Ag$_5$Sc in P4/mmm by PBEsol (remark: without LO-TO splitting) → highest phonon wavenumber at q = 0 (without LO–TO splitting) 203 1/cm
wurtzite carborundum, +2.4% (11$\bar{2}$0) biaxial strain by PET-MAD-S 1.6 (machine-learned potential) → energy relative to the unstrained structure 18.52 meV per atom, avg. in-plane stress (+ = tension) 11.59 GPa
GaAl4N5 in Imm2 by PET-OMat-S+D3(BJ) (machine-learned potential) → VRH shear modulus G 121.9 GPa, VRH Young's modulus 302.6 GPa, Voigt-Reuss-Hill Poisson ratio ν$_{VRH}$ 0.241, empirically estimated Vickers hardness 18.41 GPa, isotropic aggregate V$_P$ 9.616 km s⁻¹, transverse sound velocity v$_t$ of the polycrystalline aggregate 5.617 km s⁻¹
Cr7Ge in Pm-3, +0.5% biaxial strain in the (001) plane by r2SCAN → theoretical density 7.721 g/cm^3, average nearest-neighbor distance 2.312 Å, distance from chromium to the closest atom in its first coordination shell 2.228 Å, longest center-to-vertex distance in the Cr coordination polyhedron 2.788 Å, lattice strain perpendicular to the (001) planes -0.274 %
Ca$_2$LaSc in P4mm by PET-OMat-S (machine-learned potential) → min. optical phonon freq. at Γ (imag. as negative) 80.31 1/cm
ReRu2 in P63/mmc by rSCAN → N(E) within ~0.2 eV of E$_F$ 0.723 states/eV per atom
AlN$_2$Ti$_2$V in Imm2 by PET-OMat-S (machine-learned potential) → mean atomic volume 11.8 Å³ per atom
CsLiMgS$_2$ in C2/m by PBEsol → m$_e$* 0.33 mₑ